Computed values

| crystal | space group | case | functional | remark | effective carrier density derived from the magnitude of the averaged Hall coefficient at 295 K [×10²² cm⁻³] | ratio of Hall mobility to mean free path (in nm) at 295 K [cm²/(V s)] |
|---|---|---|---|---|---|---|
| intermetallic LuAu4 | I4/m | r2SCAN structure | r²SCAN+SOC + Boltzmann transport with a constant mean free path | the same calculation in r2SCAN missed its lab check | 2.56 | 1.47 |
| Th3P4-type La3Te4 | - | r2SCAN structure | r²SCAN + Boltzmann transport with a constant mean free path | this method missed its lab check; without dispersion, so weakly bound layers or chains may lie too far apart | 0.466 | 4.56 |
| intermetallic LaRh3 | R-3m | r2SCAN structure | r²SCAN + Boltzmann transport with a constant mean free path | this method missed its lab check; the bands' parts of the mean Hall coefficient nearly cancel, so unequal scattering could change even its sign | 13.9 | 0.375 |
| B2 ScAg | Pm-3m | r2SCAN structure | r²SCAN + Boltzmann transport with a constant mean free path | this method missed its lab check | 11.9 | 0.532 |
| LaRu4Sb12 | Im-3 | r2SCAN structure | HSE06 + Boltzmann transport with a constant mean free path | the same calculation in r2SCAN missed its lab check | 0.512 | 3.00 |
| tantalum chromium boride Ta2CrB2 | P4/mbm | r2SCAN structure | r²SCAN + Boltzmann transport with a constant mean free path | this method missed its lab check; the bands' parts of the mean Hall coefficient nearly cancel, so unequal scattering could change even its sign | 2.02 | 1.07 |
| intermetallic YAl | Pm-3m | r2SCAN structure | HSE06 + Boltzmann transport with a constant mean free path | the same calculation in r2SCAN missed its lab check | 1.43 | 1.92 |
| D1a MoNi4 | - | r2SCAN structure | r²SCAN+SOC + Boltzmann transport with a constant mean free path | the same calculation in r2SCAN missed its lab check | 7.31 | 0.782 |
| copper tin sulfide Cu5Sn2S7 | C2 | r2SCAN structure, axes b < c < a | PBEsol + Boltzmann transport with a constant mean free path | the same calculation in r2SCAN missed its lab check | 0.563 | 3.08 |
| ZrOsSi | Pnma | r2SCAN structure, axes b < a < c | r²SCAN+SOC + Boltzmann transport with a constant mean free path | the same calculation in r2SCAN missed its lab check; it has a gap, or nearly one, in some functional, so may be no metal | 0.256 | 1.64 |
| Ca3Ir4Ge4 | I-43m | r2SCAN structure | PBEsol + Boltzmann transport with a constant mean free path | the same calculation in r2SCAN missed its lab check | 2.67 | 0.784 |
| LiBi | P4/mmm | r2SCAN structure | LAK + Boltzmann transport with a constant mean free path | the same calculation in r2SCAN missed its lab check; so anisotropic that a polycrystal's value can lie far from the mean | 7.74 | 0.803 |
| intermetallic Ta5Ga3 | I4/mcm | r2SCAN structure | HSE06 + Boltzmann transport with a constant mean free path | the same calculation in r2SCAN missed its lab check; so anisotropic that a polycrystal's value can lie far from the mean | 0.897 | 3.12 |
| LaAu | Pnma | r2SCAN structure, axes b < c < a | LAK + Boltzmann transport with a constant mean free path | the same calculation in r2SCAN missed its lab check | 2.40 | 1.08 |
| niobium antimonide Nb5Sb4 | I4/m | r2SCAN structure | r²SCAN + Boltzmann transport with a constant mean free path | this method missed its lab check | 1.13 | 2.22 |
| AlB2-type CaGa2 | - | r2SCAN structure | r²SCAN + Boltzmann transport with a constant mean free path | this method missed its lab check; the lattice has imaginary phonons at 295 K in one or more functionals | 2.15 | 1.79 |